First-principles data

When Ca2In6Ga (space group Cmmm) is calculated with r2SCAN, the Re(ε) at 633 nm is -19 and the absorptive part ε_2 of the complex permittivity for 633 nm light is 23.